compound	space group	system	method	remark	result	lab value
monoclinic niobium diarsenide (NbAs2)	No. 12	neutral native Nb interstitial (Nb_{i}), arsenic-rich, 36 atoms/cell	PET-OMat-S (machine-learned potential)	-	formation energy 2.89 eV	-
monoclinic SnGeSi4(0 1 0) slab	No. 8	hydrogen-terminated film, 8.0 Å thick	DFT-HSE06	-	electron affinity 3.20 eV	-
cubic ordered GaSb0.25P0.75	No. 215	-	DFT-PBEsol	-	volume 22.0 Å³/atom	-
orthorhombic InGa4As3Sb2	No. 44	-	PBE+D3(BJ)	-	calculated band gap 0.00 eV	-
TiWS2Se2	-	ultrathin sheet	DFT-r2SCAN	-	density of states within about 0.4 eV of the Fermi level 0.361 states/eV per atom	-
CaCo2Ge2	I4/mmm	-	DFT-PBE	-	formation energy -0.46 eV/atom	-
monoclinic YScAl2N4	No. 10	neutral Y monovacancy (V_{Y}), 32-atom supercell	DFT-PBEsol	doubtful: the moment doesn't fit the electron count, so bands are partly filled on this k-mesh	net spin moment of the cell 2.32 μB; largest spin moment on one atom 0.231 μB	-
trigonal BaCd2CSe	No. 156	neutral interstitial O atom (O_{i}), biaxial ε_∥ = -1%, (0001) plane in the ordered lattice's basis, cell size 30 atoms, μ_i at pure-element values	DFT-PBE	-	formation energy -2.81 eV	-
rhombohedral CdHgSSe	No. 160	neutral S monovacancy (V_{S}), relative to the pure elements, supercell of 28 atoms	DFT-PBEsol	-	formation energy 2.12 eV	-
cubic ordered In0.75Ga0.25Sb	No. 215	-	DFT-PBEsol	-	energy of mixing from InSb and GaSb in the F-43m structure 10.11 meV/atom	-
cubic yttrium dodecaboride (YB12)	No. 225	(0 0 1) surface, 11.2-Å-thick slab	DFT-PBEsol	-	work function 5.35 eV	YB12 (Fm-3m): work function = 4.59 eV (298 K)
lithium gallium sulfide (LiGaS2)	-	(11-20)-oriented film, thickness: approx. 8 Å, indexing: ordered cell, substitution: Te for outermost S	PBE0@PBE	-	electron affinity 3.39 eV	-
trigonal HfSSe	No. 164	neutral Se monovacancy (V_{Se}), 24-atom supercell	PBE0	doubtful: the moment doesn't fit the electron count, so bands are partly filled on this k-mesh	calculated widest gap near the Fermi level 0.449 eV; calculated gap between filled and empty levels 0.000 eV; net spin moment of the cell 1.5 μB; largest spin moment on one atom 0.205 μB	-
NaC	I41/acd	(110) surface, 4.8 Å film	DFT-PBEsol	-	mean distance to the nearest neighbour 1.874 Å; distance between the film's outermost nuclei 3.275 Å; shortest distance between two atoms 1.261 Å	-
Cu2NI	C2	(100) surface, 7.0 Å film	RPBE	-	calculated band gap 0.00 eV	-
ferroelectric orthorhombic hafnium dioxide(1 0 0) slab	-	10.4-Å-thick slab	HSE06@PBE	-	ionization potential 8.41 eV	-